## NaCa2SbO in P4/mmm
HSE06 results
HSE06 minimum same-k energy spacing from the lowest conduction band to the next near the conduction band minimum (up to 5 eV): 1.32 eV
larger of the average electron and hole effective masses in HSE06: 0.26 m_e

## As4 Ba2 Ga1 Mn3 in C222
r²SCAN results
density: 5.72 g/cc
signed distance to the hull of all other phases (positive above): 86 meV/atom
cohesive energy per atom: 3.67 eV/atom
density of states at the Fermi energy: 0.38 per eV per atom

## Pt1 S4 Sn1 in P2/m, carriers: electrons, per-atom: 0.05
r²SCAN results
r2SCAN superconducting T_c for n-type doping of 0.05 electrons/atom: 3.1 K
anisotropic T_c at a doping of 0.05 electrons per atom (r2SCAN): 3.6 K
r2SCAN λ_ep at 0.05 e⁻/atom doping: 0.51
logarithmic average phonon frequency ω_log at a doping of 0.05 electrons per atom in r2SCAN: 22.0 meV

## Ba1 Hg1 Sn1 in P6_3/mmc
r²SCAN results
total magnetic moment per atom: 0.00 Bohr magnetons per atom

## Cs1 Dy1 Sb2 Te5 in Pnma, temperature: 300
r2SCAN+rVV10 results
lattice contribution to the thermal conductivity at 300 K, maximized over direction (Boltzmann equation, r2SCAN functional): 0.93 W m-1 K-1
average LTC at 300 K excluding isotope scattering, from r2SCAN Boltzmann transport calculations: 0.59 W m-1 K-1
fractional four-phonon contribution to the inverse lifetime of heat-carrying phonons at 300 K from Boltzmann transport theory at the r2SCAN level: 12.0 %
MFP below which phonons contribute 50% of κ_lat at 300 K (r²SCAN, BTE): 12.6 nm
r2SCAN-BTE κ_l ∥ a at 300 K: 0.42 W m-1 K-1
b-axis lattice thermal conductivity at 300 K from the Boltzmann transport equation with r2SCAN: 0.93 W m-1 K-1

## Se3 Te3 in R3
r2SCANh results
computed band gap E_g: 1.75 eV
measured: Se0.5Te0.5 (alloy, P3121): optical gap 0.75 eV (approximate, nominal composition, optical absorption)

## Al4 W1 in Cm
r²SCAN results
v_F (rms): 3.03 10⁵ m/s
plasma frequency along the a axis: 2.63 eV
b-axis plasma energy ħω_p: 1.32 eV
ω_p,c: 2.70 eV

## C5 Li1 in C2/m
r²SCAN results
E_form: -0.01 eV/atom

## Ir1 Pt1 Te2 in R3m
r2SCAN+D4 results
density: 11.66 g/cc
density of states at the Fermi energy: 0.542 per eV per atom

## Be1 O2 Zn1 in Pna2_1, wavelength: 193, thickness: 1200, diameter: 40, bias: 3, gap: HSE06, bands: semilocal
HSE06, without spin-orbit coupling results
computed bandgap of the photodiode absorber: 4.79 eV

## GeSb4Se4 in P-3m1
r2SCAN+D4 results
density: 5.87 g/cc
signed distance to the hull of all other phases (positive above): 39 meV/atom
density of states at the Fermi energy: 0.01 per eV per atom

## As2 Se6 Zn3 in I-43m
r²SCAN results
E_form: -0.51 eV/atom

## Ta8CN7 in Fm-3m
r2SCAN, from the optical spectrum results
Drude plasma frequency: 7.89 eV

## half-Heusler NbCoSn
DD-r2SCANH with spin-orbit coupling results
DD-r²SCANH E_g(min. direct) − E_g(fundamental): 0.27 eV

## Gd1 Ni2 O4 in P2_1/c
r2SCAN+U results
remark: the magnetic order is undecided
maximum on-site magnetic moment: 6.85 μB
spontaneous magnetization: 0.00 T
energy gain of the FM state over the most stable alternative spin configuration: -2.7 meV per magnetic atom

## CaTh3P3 in Pm-3m
r²SCAN results
E_form: -1.26 eV/atom

## Ag1 Cu1 O2 in P2_1/c
r²SCAN results
modulus of elasticity in shear: 32 GPa
modulus of elasticity: 88 GPa

## Ge2 Mn4 O18 Ti3 in C2/m
r2SCAN+U results
modulus of elasticity in shear: 84 GPa
modulus of elasticity: 218 GPa

## ZnBe2O3 in I-4m2, temperature: 300
r²SCAN results
lattice contribution to the thermal conductivity at 300 K, maximized over direction (Boltzmann equation, r2SCAN functional): 56.28 W m-1 K-1
average LTC at 300 K excluding isotope scattering, from r2SCAN Boltzmann transport calculations: 50.04 W m-1 K-1
fractional four-phonon contribution to the inverse lifetime of heat-carrying phonons at 300 K from Boltzmann transport theory at the r2SCAN level: 4.4 %
MFP below which phonons contribute 50% of κ_lat at 300 K (r²SCAN, BTE): 64.5 nm
r2SCAN-BTE κ_l ∥ a at 300 K: 56.28 W m-1 K-1
b-axis lattice thermal conductivity at 300 K from the Boltzmann transport equation with r2SCAN: 56.28 W m-1 K-1

## ordered HfGe0.5Si0.5Te in P-4m2
r²SCAN results
modulus of elasticity in shear: 33 GPa
modulus of elasticity: 78 GPa

## Li1 O2 W1 in C2/c
r2SCAN+U results
density: 9.39 g/cc
signed distance to the hull of all other phases (positive above): 247 meV/atom

## Ga2 Se3 in C2/m
HSE06 results
computed E_g (direct): 2.91 eV
density: 4.00 g/cc
signed distance to the hull of all other phases (positive above): 26 meV/atom
measured: Ga2 Se3 (α, sphalerite, F-43m): smallest direct gap 2.1 eV

## Ag2 Ge1 S4 Sr1 in I-42m
r2SCAN, without spin-orbit coupling, over all directions results
electron band mass: 0.24 m_e

## Cs2Ge2Te5 in C2/c, (111) surface
r2SCAN+rVV10 results
γ_surf: 0.21 J m-2